mBJ predicts that AlTaO4 [Cmmm] has a theoretical bandgap of 3.28 eV.
PBEsol predicts that a slab cut parallel to the (100) plane of PaSb2 (roughly 9 Å in thickness, outermost Sb sites occupied by As) has a mean distance to the closest neighbouring atom of 2.874 Å, a thickness between the outermost atoms of 6.325 Å and a minimum distance d_min from a substitution site to any atom in the rest of the slab of 2.785 Å.
r2SCAN gives substitutional magnesium on the silver site (site 3 of 3) in dyscrasite (Ag3Sb) [Pmm2] (site fraction 1/24) an electronic density of states near the Fermi level (within about 0.4 eV) of 0.250 states/eV per atom.
PBE gives a (001)-oriented beta-ZrSi surface (film 13.2 angstroms in thickness) a surface formation energy of 1.77 J/m².
PBE+D3(BJ) predicts that an ultrathin sheet of LaI2 [I4/mmm] (number of layers: 3) has an electron work function of 3.82 eV.
PET-MAD-S 1.6 (machine-learned potential) predicts that BaCaF2Cl2 [Imma] has a formation enthalpy of -3.56 eV per atom.
HSE06 gives a (11-20)-oriented wurtzite AlAs surface (film 10.1 angstroms in thickness) an ionization potential (IP) of 5.91 eV. In experiments on AlAs (F-43m), the ionisation energy is 6 eV.
PBE predicts that neutral antisite molybdenum on the tungsten sublattice in NbWMoSi6 [I4mm] (cell size N_atoms = 36) has an average outward relaxation of the first-neighbor shell around the defect of -0.004 Å and a maximum host-atom displacement Δr_max of 0.005 Å.
PBEsol predicts that the (10-10) surface of Ti2NCl [P-3m1] (7.9 Å film) has an electron work function of 4.64 eV.
r2SCAN gives a (010)-oriented NiCuAl surface [Cm] (film 5.5 angstroms in thickness) an electron work function of 4.34 eV.
PBE0@PBE predicts that a (010)-oriented Ga3AlAs4 surface [Cm] (film 4.0 angstroms in thickness) has a theoretical bandgap of 3.23 eV. As measured, Ga0.75Al0.25As (alloy, F-43m) has a band gap of 1.81 eV (film, 300 K, direct, reflectivity).
PBE gives the (100) surface of TiNbO4 [Cmmm] (9.9 Å film) an electronic density of states near the Fermi level (within about 0.2 eV) of 0.416 states/eV per atom.
PBE gives a (100)-oriented Ag2CuSn surface [P2_1/m] (film 14.6 angstroms in thickness) (remark: doubtful: it includes the strain energy of another functional's geometry) a surface formation energy of 0.71 J/m².
PET-OMAD-S (machine-learned potential) gives a (10-10)-oriented Hf2CN surface [P-3m1] (film 5.4 angstroms in thickness) a surface formation energy of 2.25 J/m².
r2SCAN predicts that TaCo3 [R-3m] has an electronic density of states near the Fermi level (within about 0.4 eV) of 0.867 states/eV per atom.
MACE-MPA-0 (machine-learned potential) gives a neutral Rb-on-Cs antisite (site 2 of 2) in Cs3RbCl4 [Cmmm] (32-atom cell, from the pure elements) a formation energy of 0.08 eV.
PBEsol+U predicts that NiO [R-3m] has a largest single-site spin moment (m_max) of 1.640 μ_B. Experiment gives NiO (R-3m) an ordered moment of 2 μB (rhombohedral, for Ni, neutron diffraction).
PBE gives a (10-10)-oriented ZrTi2C3 surface [P-3m1] (film 11.0 angstroms in thickness) a surface formation energy of 3.80 J/m².
PBEsol gives a (110)-oriented CsCl-type CoFe surface (film 9.9 angstroms in thickness) a mean distance to the closest neighbouring atom of 2.397 Å, a z_max − z_min of the slab's atomic positions of 8.012 Å and a minimum nearest-neighbour distance of 2.340 Å.
LDA gives a sheet of InGaSeTe [Cm] (1 layer) (remark: doubtful) an electron affinity (EA) of 4.18 eV.
r2SCAN+D3(BJ)-ATM gives a neutral missing tellurium atom in vulcanite CuTe [Pmmn] (Te-rich environment, 32 atoms per supercell) (remark: doubtful: it includes the strain energy of another functional's geometry) a formation energy of 1.33 eV.
AM05 gives a neutral Al vacancy (site 2 of 2) in dhcp Al [P63/mmc] (48-atom cell, from the pure elements) a formation energy of 0.83 eV.
r2SCAN+D3(BJ) gives a slab cut parallel to the (100) plane of NaAlSi (roughly 8 Å in thickness, outermost Al sites occupied by Sn) an electron work function of 3.75 eV.
PBEsol predicts that HfTi2NbN4 [C2/m] has a lowest Γ-point phonon frequency excluding acoustic modes (imaginary reported as negative) of 121.0 1/cm.
PET-MAD-S 1.6 (machine-learned potential) gives W6C5 [C2/m] (remark: without LO-TO splitting) a top zone-centre optical mode of 735 1/cm.
MACE-MPA-0+D3(BJ) (machine-learned potential) gives substitutional gallium on the zinc site (site 2 of 2) in MgZnO2 [P3m1] (site fraction 1/8) an energy of substitution of -0.22 eV.
PBE gives Mg substituting for Ag in ScAgO2 [P63/mmc] (25% Mg) an a-axis length of 3.239 Å, a c lattice constant of 12.38 Å, an average bond length at the dopant site (2 nearest neighbors) of 1.992 Å and a volumetric strain based on volume per atom of -0.363 %.
PBEsol predicts that the neutral hydrogen interstitial in PbSb2O6 [P-31m] (27 atoms per supercell, pure elements as reference) (remark: doubtful: it includes the strain energy of another functional's geometry) has a formation energy of 0.69 eV.
PBE predicts that a neutral N vacancy (site 1 of 2) in Ti5CN4 [R-3m] (40-atom cell, from the pure elements) has a formation energy of 2.55 eV.
PBEsol predicts that SiGe5C6 [P31m] has a formation enthalpy of 0.26 eV per atom.
LDA predicts that Se substituting for Cl (2-fold site) in HfCl4 [P-1] (1 in 24) has a total magnetic moment per cell of 1 μ_B and a largest single-site spin moment (m_max) of 0.722 μ_B.
PBE gives an ultrathin sheet of InSb3Se4TeS (remark: doubtful) an ionization potential (IP) of 5.18 eV.